NaB3CN2 in Amm2 | r2SCAN meta-GGA | density 2.02 g/cm3 | cohesion energy 6.14 eV/atom
orthorhombic IrNiSc in Imma | r2SCAN meta-GGA | density 10.98 g/cm3 | energy relative to competing phases 20 meV per atom | cohesion energy 6.00 eV/atom | Fermi-level density of states 0.88 per eV per atom
NaMn2As2 in I4/mmm | r2SCAN meta-GGA | density 4.72 g/cm3 | energy relative to competing phases 44 meV per atom | cohesion energy 3.20 eV/atom | Fermi-level density of states 0.18 per eV per atom
cubic AgF₆ScTl₂ in Fm3̄m | r2SCAN meta-GGA | density 6.58 g/cm3
tetragonal BaGeN₂ in I4̄2d | r2SCAN+rVV10 | density 6.34 g/cm3 | energy relative to competing phases 51 meV per atom | cohesion energy 4.68 eV/atom
monoclinic B₄CrMn₃ in Pm | GGA-PBE | density 6.46 g/cm3 | energy relative to competing phases 25 meV per atom | cohesion energy 5.58 eV/atom | Fermi-level density of states 0.65 per eV per atom
monoclinic AuFeI₆K₂ in P2₁/c | r2SCAN+rVV10 | density 4.99 g/cm3 | energy relative to competing phases 79 meV per atom | cohesion energy 2.68 eV/atom
RbHgOBr in Pmma | GGA-PBE | density 4.65 g/cm3 | energy relative to competing phases 11 meV per atom | cohesion energy 2.39 eV/atom
orthorhombic Ge₂LaZn in Cmcm | r2SCAN meta-GGA | density 6.74 g/cm3 | cohesion energy 3.90 eV/atom | Fermi-level density of states 0.301 per eV per atom
triclinic Li₄O₆Rb₂U in P1, non-spin-polarized | r2SCAN meta-GGA | density 4.71 g/cm3 | cohesion energy 4.70 eV/atom
tetragonal GeIr₂LuSi in P4/nmm | GGA-PBE | density 12.75 g/cm3 | energy relative to competing phases 81 meV per atom | cohesion energy 6.24 eV/atom | Fermi-level density of states 0.50 per eV per atom
tetragonal CrO₄V₂ in I4₁/amd | r2SCAN meta-GGA | density 4.96 g/cm3 | energy relative to competing phases 99 meV per atom | cohesion energy 5.83 eV/atom | Fermi-level density of states 0.38 per eV per atom